Calculated properties

r2SCAN gives orthorhombic GaPt₄Sc₂Ge (Amm2, orthorhombic) an EFG V_zz (Ga) of -4.34 ×10²¹ V/m², an asymmetry parameter of the electric field gradient at Ga of 0.76, a magnitude of C_Q(Ga) of 17.9 MHz, a highest NQR transition frequency for Ga of 9.79 MHz, an EFG V_zz (Ge) of 6.34 ×10²¹ V/m² and an asymmetry parameter of the electric field gradient at Ge of 0.49.